Simulation summary

When PtRu₃ in Imm2, No. 44 is calculated with DFT-PBEsol, the K0 is 333 GPa.
We ran TM on purple plague (Al₂Au) in Fm-3m, No. 225 (+1% uniaxial strain along [110]) and found that its N(E) within ~0.2 eV of EF is 0.303 states/eV per atom, its mean Fermi velocity ⟨vF⟩ is 10.82 10⁵ m/s, its E_strain is 0.432 meV/atom and its uniaxial stress (tension positive) is 0.882 GPa.
We ran HSE06+D3 on C₅H₃I₂N in Fmm2, No. 42 (+1.5% uniaxial strain along [100]) and found that its calculated band gap is 4.18 eV.
We ran TM on AuCu₅ in P-62m, No. 189 and found that its formation energy per atom is 0.00 eV/atom.
When Co₆Fe₅Ga in Immm, No. 71 is calculated with DFT-HSE06 (remark: doubtful: it includes the strain energy of another functional's geometry), the formation energy per atom is -0.40 eV/atom.
We ran DFT-PBEsol on TiRh4Zn2Ge in I4mm and found that its formation energy per atom is -0.68 eV/atom.
When GeMg₂O₄Zn in C2/m, No. 12 is calculated with MACE-MPA-0 (machine-learned potential), the softest optical mode frequency at q = 0 (negative if unstable) is -103.7 1/cm.
We ran PET-OMat-S (machine-learned potential) on Sb₂Te₃ in Fdd2, No. 43 (remark: doubtful: it relaxed to a cell whose proportions differ from the given one's by over 8%) and found that its formation energy per atom is -0.05 eV/atom. As measured, Sb2Te3 (rhombohedral, R-3m) has a formation enthalpy of -56.5 kJ/mol (298 K).
We ran WC on MnPt₂Zr in P4/mmm, No. 123 and found that its average volume per atom is 15.6 Å³/atom.
We ran DFT-HSE06 on H₄KLi₃Se₄ in P2, No. 3 and found that its average distance from the K site to its 14 nearest neighbors is 3.376 Å.
When Ca₃Ga₃O₁₄SbSi₂ in P321, No. 150 (-1.5% biaxial strain in the (0001) plane) is calculated with DFT-PBEsol, the average volume per atom is 12.1 Å³/atom.
We ran HSE06+BSE on beta-Al2TiO5 in Cmcm and found that its binding energy of the lowest Q = 0 exciton is 1.096 eV, its E_opt (first bright exciton) is 3.916 eV and its 589 nm refractive index with excitonic contributions included is 2.054. When it is measured, the refractive index is 2.025 (at 589 nm, least principal value).
When BiNi₂O₈Sb in Immm, No. 71 (on the lattice of Fe2BiSbO8) is calculated with DFT-PBEsol (remark: doubtful), the magnetization M is 0.06 μB/atom.
We ran DFT-r2SCAN on Co5RhPt2 in P3m1 and found that its calculated band gap is 0.00 eV.
When C17H15PO4 in P1 is calculated with r2SCAN+D3(BJ)-ATM (remark: doubtful: the cell isn't fully relaxed), the average volume per atom is 9.4 Å³/atom.
We ran HISS on C4H10N2O4 in Pccn (-2% biaxial strain in the (010) plane) and found that its electron band mass is 2.91 mₑ.